DFT results

1. fcc Au: PBE single-crystal elastic constant C44 27.96 GPa, isotropic Poisson ratio (VRH) 0.433, longitudinal sound velocity v_l (polycrystalline) 3.024 km/s, S-wave velocity of the polycrystalline material 1.039 km/s, Debye temperature derived from elastic moduli 133.8 K [measured: C44 = 42 GPa (fcc, 298 K), Poisson's ratio = 0.425 (300 K, fully annealed bulk), longitudinal speed of sound = 3.291 km/s (298 K, quasi-isotropic), transverse speed of sound = 1200 m/s (293 K, hard drawn), Debye temperature = 165 K (fcc)]